First-principles data

## ordered Si₁.₅Sn₀.₅C (space group P3m1, trigonal)
HSE results
density of states within about 0.4 eV of the Fermi level: 0.074 states/eV per atom

## Sn₂VS₄Se₂ (space group Cm, monoclinic), spins alternating (001) planes
rVV10 results
density of states within about 0.4 eV of the Fermi level: 0.421 states/eV per atom
largest spin moment on one atom: 0.911 μB
energy relative to the ferromagnetic start: -0.14 meV per V atom

## CMn₂ (space group C2/m, monoclinic), spins up-up-down-down
GGA-PBEsol results
density of states within about 0.4 eV of the Fermi level: 0.892 states/eV per atom
largest spin moment on one atom: 1.468 μB
energy relative to the parallel start: 13.32 meV per Mn atom

## La12Sn3Al (space group P4/mmm)
DFT-LDA results
density of states within about 0.4 eV of the Fermi level: 1.115 states/eV per atom

## Ni₃Ir₂CoSi₆ (space group P4mm, tetragonal)
vdW-DF2 results
density of states within about 0.4 eV of the Fermi level: 0.555 states/eV per atom

## Sn₃Ge₂Si (space group P3m1, trigonal), +1.5% biaxial strain in the (0001) plane, other dimensions held
r²SCAN results
density of states within about 0.4 eV of the Fermi level: 0.112 states/eV per atom
energy relative to the unstrained cell: 4.674 meV/atom
mean in-plane stress, positive in tension: 1.818 GPa

## AlHfZr₄N₆ (space group C2/m, monoclinic), +0.5% biaxial strain in the (001) plane
GGA-PBEsol results
density of states within about 0.4 eV of the Fermi level: 0.279 states/eV per atom
energy relative to the unstrained cell: 0.688 meV/atom
mean in-plane stress, positive in tension: 1.847 GPa

## MnCaO₂ (space group P4/mmm, tetragonal), spins up-down-up-down
optPBE-vdW results
density of states within about 0.4 eV of the Fermi level: 0.266 states/eV per atom
largest spin moment on one atom: 3.079 μB
energy relative to the parallel start: -31.76 meV per Mn atom

## CrTe₂ (space group C2/m, monoclinic), spins parallel
DFT-LDA results
density of states within about 0.4 eV of the Fermi level: 0.582 states/eV per atom
spin polarisation near the Fermi level: 52.35 %
largest spin moment on one atom: 2.463 μB

## Al₆Rh₂CuCo₂Ru (space group Pmm2, orthorhombic)
TM results
density of states within about 0.4 eV of the Fermi level: 0.384 states/eV per atom

## Fe₂MnSi (space group P4/mmm, tetragonal), spins up-up-down
GGA-PBEsol results
density of states within about 0.4 eV of the Fermi level: 0.861 states/eV per atom
spin polarisation near the Fermi level: 23.01 %
largest spin moment on one atom: 2.582 μB
energy relative to the parallel start: 97.56 meV per Mn atom

## Pb3Si4C2Ge5 (space group R3m)
DFT-LDA results
density of states within about 0.4 eV of the Fermi level: 0.212 states/eV per atom

## CuZnMg₅Ca (space group C2/m, monoclinic)
r²SCAN results
density of states within about 0.4 eV of the Fermi level: 0.434 states/eV per atom
energy relative to the Imm2 order: 1.061 meV/atom

## Co₁₂W (space group Im3̄, cubic)
PBEsol+SOC results
density of states within about 0.4 eV of the Fermi level: 1.284 states/eV per atom
largest spin moment on one atom: 1.407 μB
largest orbital moment on one atom, in size: 0.070 μB

## ordered AgGaSe₀.₂₅S₀.₂₅Te₁.₅ (space group Pm, monoclinic)
r²SCAN results
density of states within about 0.4 eV of the Fermi level: 0.407 states/eV per atom

## Al₂CuIr₂MnZr₂ (space group Fmm2, orthorhombic), +0.75% biaxial strain in the (100) plane
MS-PBEl results
density of states within about 0.4 eV of the Fermi level: 0.376 states/eV per atom